Calculated properties

r²SCAN+rVV10 gives PbSe (110) [Fm3̄m] on a ScPtSb (110) [F4̄3m] substrate a work of separation of 1.61 J/m², a shortest distance across of 2.67 Å and an interface dipole of -0.297 eV.
r²SCAN+rVV10 with HSE06 band edges predicts that a Ta₂Si (211) [I4/mcm]/FeSi (100) [P2₁3] Schottky contact (remark: this method failed a lab check: a barrier's change between two metals on one substrate) has an electron barrier of 0.781 eV and a hole barrier of 0.675 eV.
r²SCAN+rVV10 gives MgTe₂ (110) [Pa3̄] on an InSe (0001) [R3m] substrate a work of separation of 0.207 J/m², a shortest distance across of 3.15 Å and an interface dipole of 0.108 eV.
r²SCAN+rVV10 gives ZrSi₂ (010) [Cmcm] on a ZrGe₂ (010) [Cmcm] substrate, coincidence cell 3 a work of separation of 4.30 J/m², a shortest distance across of 2.83 Å and a contact potential of 1.75 eV.
r²SCAN+rVV10 predicts that P212121 GeF2(100) on Fddd RuAl2(101) has a work of separation of 1.52 J/m², a shortest distance across of 1.79 Å and an interface dipole of -0.721 eV.
DFT-r2SCAN gives Sc₅Si₃ (P6₃/mcm) a volume of 19.6 Å³/atom.
r²SCAN+rVV10 with HSE06 band edges gives Pnma NdBO3(011) on P63/mmc MoSe2(0001) (remark: 4f levels left out) a valence offset (film less substrate) of -0.789 eV and a conduction offset (film less substrate) of 4.23 eV.
r²SCAN+rVV10 with HSE06 band edges gives Al (111) on NaCl (001) an electron barrier of 2.92 eV.
r²SCAN+rVV10 predicts that I4/mmm La2O2Te(103) on Fm-3m NaBr(110) has a work of separation of 0.549 J/m², a shortest distance across of 2.34 Å and an interface dipole of 0.345 eV.
r²SCAN+rVV10 predicts that Cr (110) [Im3̄m] on a Pr₂O₃ (110) [Ia3̄] substrate has a shortest distance across of 2.00 Å and an interface dipole of 3.39 eV.
r²SCAN+rVV10 gives InGaP₂ (100) [P4̄m2] [zincblende (110)] on a BaTiO₃ (010) [Amm2] substrate a work of separation of 1.17 J/m², a shortest distance across of 2.21 Å and an interface dipole of 1.62 eV.
r²SCAN+rVV10 with HSE06 band edges predicts that an InTe (100) [Fm3̄m]/BeS (100) [F4̄3m] Schottky contact (remark: this method failed a lab check: a barrier's change between two metals on one substrate) has an electron barrier of 2.28 eV and a hole barrier of 1.79 eV.
r²SCAN+rVV10 gives Mo (110) on baddeleyite-type HfO₂ (001) (remark: this method failed a lab check: a work of adhesion's change between two substrates) a work of separation of 2.21 J/m², a work of adhesion (at most twice the metal's surface energy) of 2.21 J/m² and a contact angle of 110 degrees.
r²SCAN+rVV10 with HSE06 band edges gives Pm-3m TlBr(100) on I41/amd TiO2(112) a valence offset (film less substrate) of 3.02 eV and a conduction offset (film less substrate) of 1.28 eV.
r²SCAN+rVV10 gives PbTi₃O₇ (100) [P2₁/m] on a GeTe (112̄0) [R3m] substrate a work of separation of 0.617 J/m², a shortest distance across of 1.83 Å and an interface dipole of -1.80 eV.
r²SCAN+rVV10 with HSE06 band edges predicts that an Ag (111) [Fm3̄m]/Ba₂CaWO₆ (101) [I4/m] Schottky contact, coincidence cell 3 (remark: this method failed a lab check: a barrier's change between two metals on one substrate) has an electron barrier of 1.90 eV and a hole barrier of 2.34 eV.
DFT-r2SCAN predicts that Ag₃Al (Pm3̄m) has a net magnetic moment of 0.00 μB/atom.
r²SCAN+rVV10 gives BaMgF₄ (010) [Cmc2₁] on a BaTiO₃ (010) [Amm2] substrate a work of separation of 0.902 J/m², a shortest distance across of 2.57 Å and an interface dipole of -0.128 eV.
r²SCAN+rVV10 predicts that Cu (111) [Fm3̄m] on a SnSb₂Te₄ (0001) [R3̄m] substrate (remark: this method failed a lab check: work of separation) has a work of separation of 1.14 J/m².
DFT-r2SCAN gives Sc₂Hf₃N₄ (P3̄m1) a density of 9.85 g/cm³, an energy above competing phases of 11 meV/atom, a cohesive energy of 7.06 eV/atom and a states at Fermi level of 0.34 per eV per atom.
r²SCAN+rVV10 with HSE06 band edges predicts that Ni(111) on NaF(001) (rock salt structure) has an electron barrier of 4.02 eV.
r²SCAN+rVV10 with HSE06 band edges gives a Ta₃Al₂C (110) [P4₁32]/RbDyS₂ (0001) [R3̄m] Schottky contact (remark: this method failed a lab check: a barrier's change between two metals on one substrate; 4f levels left out) an electron barrier of 2.83 eV and a hole barrier of 0.311 eV.
r²SCAN+rVV10 predicts that Ag (111) [Fm3̄m] on a MgTe (101̄0) [P6₃mc] substrate (remark: this method failed a lab check: work of separation) has a work of separation of 0.832 J/m².
r²SCAN+rVV10 with HSE06 band edges gives Fm-3m Na2Te(110) on I41/amd HfSiO4(110) a valence offset (film less substrate) of 3.41 eV and a conduction offset (film less substrate) of -1.16 eV.
r²SCAN+rVV10 gives 1L-Sb₂Te₃/1L-WS₂ a binding energy of 15.8 meV/Å², a spacing of 3.52 Å and an interface dipole of -0.0379 eV.
r²SCAN+rVV10 gives the (11-22) surface of Hf3Ta2Ge3 (P63/mcm) a surface energy of 2.35 J/m2.
r²SCAN+rVV10 with HSE06 band edges gives a Mo₃B₂ (110) [P4/mbm]/CdSe (110) [F4̄3m] Schottky contact, coincidence cell 2 (remark: this method failed a lab check: a barrier's change between two metals on one substrate) an electron barrier of 0.285 eV and a hole barrier of 1.11 eV.
r²SCAN+rVV10 gives Lu₂Ti₂O₇ (100) [Fd3̄m] on a SrPo (100) [Fm3̄m] substrate a work of separation of 0.702 J/m², a shortest distance across of 2.30 Å and an interface dipole of 0.0612 eV.
r²SCAN+rVV10 gives PtP₂ (100) [Pa3̄] on a Te (101̄0) [P3₁21] substrate a work of separation of 0.827 J/m², a shortest distance across of 2.54 Å and an interface dipole of 0.793 eV.
r²SCAN+rVV10 predicts that Na (110) on LaAlO₃ (112̄0) (remark: this method failed a lab check: a work of adhesion's change between two substrates) has a work of separation of 0.580 J/m², a work of adhesion (at most twice the metal's surface energy) of 0.526 J/m² and a contact angle of 0 degrees.
DFT-r2SCAN predicts that the amorphous SiO₂/HfO₂ interface modified by an oxide layer of 75 at.% Al and 25 at.% Ra on a cation basis (remark: a learned potential made the glass) has an added thickness of 2.42 Å and an energy per cation from its crystalline oxide of -0.195 eV.
r²SCAN+rVV10 gives Pmn21 Cu2ZnSiS4(010) on Pmn21 AgCu2PS4(010) a work of separation of 0.771 J/m², a shortest distance across of 2.29 Å and an interface dipole of -0.203 eV.